DFT results

| Compound | Space group | System | Functional | Surface energy per unit area [J/m^2] |
|---|---|---|---|---|
| orthorhombic LaZnAl | Imm2 | (100) surface, 6.9-Å-thick slab | r2SCAN meta-GGA | 1.15 |